Within BEEF-vdW, Li2 Pt1 Si3 (space group P6_3/mmc) is found to have a ΔHf of -0.44 eV/atom.

The (110) surface of WTc2Ge (space group Fm-3m) was studied in r2SCAN+rVV10, where its surface formation energy equals 2.73 J/m².

Si: silicon with 1 F and 2 Si added, structure 17980e was studied in r2SCAN meta-GGA, where its energy relative to the starting structure equals -0.08 eV.

Within r2SCAN meta-GGA, the (01-12) face of Cu3 Ge1 Li2 (space group R-3m) is found to have a surface formation energy of 1.06 J/m².